Calculated properties

We ran r2SCAN, with independent particles on Sc7Ge2Te2 (space group Imm2) and found that its film extinction coefficient at 365 nm is 1.86 and its real part of the film's complex refractive index at 365 nm is 2.40.
When olivine Mg2SiO4 is calculated with r2SCAN meta-GGA, the lattice contribution to the thermal conductivity along a at room temperature (Boltzmann transport, r2SCAN functional) is 6.55 W/(m K), the b-axis lattice thermal conductivity at room temperature from the Boltzmann transport equation with r2SCAN is 12.11 W/(m K), the lattice contribution to the c-axis thermal conductivity at room temperature from Boltzmann transport theory at the r2SCAN level is 14.00 W/(m K), the phonon mean-free-path at a normalised accumulated thermal conductivity of 0.5 at room temperature (Peierls–Boltzmann equation, r²SCAN) is 29.9 nm, the isotropic average of the lattice thermal conductivity tensor at room temperature without isotopic disorder (phonon Boltzmann equation, r2SCAN meta-GGA) is 11.10 W/(m K) and the four-phonon scattering fraction for heat-carrying modes at room temperature from the Boltzmann transport equation with r2SCAN is 3.9 %. Experimentally, it has a thermal conductivity of 3 W/(m K) (forsterite, ceramic, 298 K) and a thermal conductivity of 3.3 W/(m K) (forsterite, ceramic).
When La2Co2Ge2N (space group C2/m) is calculated with r2SCAN meta-GGA, the bulk elastic modulus is 94 GPa.
We ran r2SCAN+rVV10 on the (201) surface of In2Sn3S7 (space group P21/m) (remark: may be polar) and found that its surface formation energy is 0.46 J/m².
When the NbAs2 (10-1) surface (space group C2/m) is calculated with r2SCAN meta-GGA, the surface formation energy is 1.06 J/m².
We ran r2SCAN meta-GGA on YPt5Al2 (space group I4/mmm) and found that its rms group velocity of electrons at the Fermi energy is 7.15 10⁵ m/s, its plasma energy along the a direction is 4.04 eV, its plasma energy along the b direction is 4.04 eV and its unscreened plasma frequency along c is 4.23 eV.
When MgAg3Ga (space group P21/c) is calculated with Meep, on r2SCAN, the wire-grid PER at 193 nm is 4.5 dB and the transmission of the wire grid at 193 nm is 18 %.
When VMnGa5 (space group Cmmm) is calculated with r2SCAN meta-GGA, the highest magnetic moment on any atom is 3.01 Bohr magnetons, the saturation magnetisation μ_0M_s is 0.33 T, the abs(P(EF)) is 16 % and the ferromagnetic stabilization energy relative to the lowest competing magnetic order is 10 meV per magnetic atom.
When Ruddlesden-Popper Sr2TiO4 (space group I4/mmm) is calculated with ensemble Monte Carlo (on r2SCAN's valleys corrected by HSE06) (remark: still rising where the simulation ends), the maximum electron drift velocity is 1.44 10⁷ cm/s.
When the Hf3Ni3Sb4 (310) surface (space group I-43d) (spin polarization neglected) is calculated with r2SCAN meta-GGA (remark: may be polar), the surface formation energy is 1.42 J/m².
When PbW2O8 (space group P2/c) is calculated with Boltzmann equation in the hybrid HSE06, the HSE06 coherence fraction κC/(κP + κC) at room temperature is 5.59 %, the highest-to-lowest directional ratio of lattice thermal conductivity κl at room temperature obtained by solving the BTE with HSE06 is 1.37, the lowest principal lattice thermal conductivity (LTC) at room temperature from an HSE06 phonon BTE calculation is 4.86 W/(m K), the HSE06 average phonon linewidth-to-frequency ratio at room temperature is 1.9 % and the direction-averaged lattice thermal conductivity κ_lat at room temperature from the HSE06 phonon BTE is 5.49 W/(m K).
We ran r2SCAN meta-GGA on the alpha-quartz BeF2 (11-21) surface (space group P3_121) and found that its surface formation energy is 0.89 J/m².